DFT results

1. gaseous HfCp2I2: PBE0-D3(BJ) shortest Hf-C distance (centre to ligand) 2.464 Å, longest Hf-C distance (centre to ligand) 2.515 Å, Hf-I distance (centre to ligand) 2.798 Å, intrinsic atomic orbital charge on the central Hf 1.04 e, Bader charge on the central Hf 2.10 e
2. gaseous HfCp2H2⁻, doublet, anion of: bis(cyclopentadienyl)dihydridohafnium: ωB97X-D3(BJ) shortest Hf-C distance (center to ligand) 2.441 Å, longest Hf-C distance (center to ligand) 2.538 Å, Hf-H distance (center to ligand) 1.913 Å, Cp-Hf-Cp angle 139 degrees, smallest Cp-Hf-H angle 104 degrees, largest Cp-Hf-H angle 105 degrees
3. gaseous HfCp2H2, name: bis(cyclopentadienyl)dihydridohafnium: ωB97X-D3(BJ) shortest Hf-C distance (center to ligand) 2.468 Å, longest Hf-C distance (center to ligand) 2.508 Å, Hf-H distance (center to ligand) 1.861 Å, Cp-Hf-Cp angle 135 degrees, smallest Cp-Hf-H angle 103 degrees, largest Cp-Hf-H angle 104 degrees
4. gaseous Hf(MeCp)(NMe2)2⁻, singlet, anion of: bis(dimethylamido)(methylcyclopentadienyl)hafnium: ωB97X-D3(BJ) (remark: more diffuse functions might bind the anion more) shortest Hf-C distance (center to ligand) 2.375 Å, longest Hf-C distance (center to ligand) 2.599 Å, Hf-N distance (center to ligand) 2.098 Å, smallest MeCp-Hf-N angle 115 degrees, largest MeCp-Hf-N angle 132 degrees, N-Hf-N angle 113 degrees
5. gaseous Hf(EtCp)(NMe2)2⁻, singlet, anion of: bis(dimethylamido)(ethylcyclopentadienyl)hafnium: ωB97X-D3(BJ) (remark: more diffuse functions might bind the anion more) shortest Hf-C distance (center to ligand) 2.380 Å, longest Hf-C distance (center to ligand) 2.592 Å, Hf-N distance (center to ligand) 2.094 Å, smallest EtCp-Hf-N angle 115 degrees, largest EtCp-Hf-N angle 129 degrees, N-Hf-N angle 115 degrees
6. gaseous HfCp(OMe)3⁻, doublet, anion of: (cyclopentadienyl)trimethoxohafnium: ωB97X-D3(BJ) (remark: the ion is at best metastable) shortest Hf-C distance (center to ligand) 2.513 Å, longest Hf-C distance (center to ligand) 2.636 Å, shortest Hf-O distance (center to ligand) 2.028 Å, longest Hf-O distance (center to ligand) 2.047 Å, smallest Cp-Hf-O angle 100 degrees, largest Cp-Hf-O angle 157 degrees
7. gaseous Hf(MeCp)(NMe2)3, name: tris(dimethylamido)(methylcyclopentadienyl)hafnium: ωB97X-D3(BJ) shortest Hf-C distance (center to ligand) 2.525 Å, longest Hf-C distance (center to ligand) 2.551 Å, shortest Hf-N distance (center to ligand) 2.051 Å, longest Hf-N distance (center to ligand) 2.064 Å, smallest MeCp-Hf-N angle 112 degrees, largest MeCp-Hf-N angle 117 degrees